Computed values

| Crystal | Functional | Length of the new indium–oxygen bond in the first reaction product [angstrom] | Mayer bond order of the new In-O bond in the first product | First product's Hirshfeld charge on indium [e] | Distance between the newly bonded H and F atoms in the second product [angstrom] | Mayer bond index for the H-F bond formed in the second product |
|---|---|---|---|---|---|---|
| protonolysis reaction InF3 + CH3C(O)OH → In(CH3C(O)O)F2 + HF in the gas phase | ωB97X-D3(BJ) | 2.15 | 1.04 | 0.88 | 0.93 | 0.97 |